DFT results

- VWRu, (100)-oriented film, ≈8 Å thick, Ru → Os substitution at the outermost Ru sites: rev-vdW-DF2 vacuum work function 4.4 eV
- SrCo2Ga5 [Immm], (100) surface, 4.0 Å film: DFT (r2SCAN) vacuum work function 3.3 eV
- Mg3ZnO4 [Imm2, #44]: Hartree-Fock calculated widest band gap in the vicinity of the Fermi level 12.52 eV, calculated highest occupied to lowest unoccupied eigenvalue gap 12.52 eV
- (10-11) ZrGe2O6 surface [P-31m, #162], film 12.4 angstroms in thickness: DFT-LDA VBM depth below vacuum 7.4 eV
- (001) MgCd2S3 surface [Immm, #71], film 11.3 angstroms in thickness: WC (remark: doubtful: it includes the strain energy of another functional's geometry) specific surface energy 0.7 J/m^2
- HfZrNbS6 [P312, #149], 2D slab, thickness of 4 layers: HSEsol calculated bandgap 0.0 eV
- Ba2SrAg6 [P-31m, #162], neutral Ba vacancy defect, calculated in a cell of 27 atoms: DFT (r2SCAN) DOS within ~0.4 eV of EF 0.352 states/eV per atom
- BaZn5 [Cmcm, #63]: r2SCAN+D3(BJ)-ATM DOS within ~0.4 eV of EF 0.373 states/eV per atom
- Nb3Pd, (010)-oriented film, ≈9-Å-thick layer, film plane {110} in the underlying cubic frame, outermost Nb exchanged for Cr: DFT (r2SCAN) (remark: doubtful: the run may have ended in a false, metastable or unconverged electronic or spin state) net spin moment 1.5 μB/atom
- TaPt2Si3 [Pmc21]: DFT (r2SCAN) a 3.559 Å, cell length b 9.333 Å, c-axis length 5.508 Å, crystallographic density Dx 11.89 g/cm^3, average nearest-neighbor distance ⟨dNN⟩ 2.455 Å, shortest interatomic contact 2.416 Å
- (110) MoFe2Pt3 surface [P4/mmm, #123], film 3.8 angstroms in thickness: DFT (r2SCAN) specific surface energy 2.3 J/m^2
- Ca3VN3 [Cmcm], Pb substituting for V, 1 in 4: hybrid DFT (HSE06) a 8.745 Å, cell length b 10.35 Å, c-axis length 5.043 Å, mean dopant-site bond length (CN = 3) 2.236 Å, change in average atomic volume 3.280 %
- Sn4S3SeTe4 [P3m1, #156], neutral Te vacancy defect (site 1 of 4), calculated in a cell of 36 atoms: rVV10 (remark: doubtful: the cells may differ in a second way, such as a distortion that only some of them made, so their differences needn't come from the stated change) DOS within ~0.4 eV of EF 0.383 states/eV per atom
- (110) Ti2Co surface [I4/mmm, #139], film 10.4 angstroms in thickness: DFT (PBEsol) specific surface energy 2.2 J/m^2
- Cr3Si-type Mo3Si, Bi substitutional on Mo, sublattice concentration 1/24: DFT (PBEsol) DOS within ~0.4 eV of EF 0.525 states/eV per atom
- CuBiO3, (100)-oriented film, approximately 10 Å thick, indexed in the ordered unit cell, with P on the outermost Bi sites: hybrid DFT (HSE06) net spin moment 0.1 μB/atom